First-principles data

decomposition of chemisorbed or physisorbed AlH(CH3)2Cl to surface-bound Al(CH3)2Cl and H on Al/Ni-terminated NiAl(110) by rev-vdW-DF2 (remark: the saddle is mainly another motion than the bond's breaking) => d_TS(Al-H), breaking bond 1.75 Å, abs(ν_imag) at the TS, rigid slab 126 1/cm, net charge on the adsorbate at the saddle point (Bader partitioning) -0.83 e, zero-point vibrational energy correction to the forward reaction barrier -0.03 eV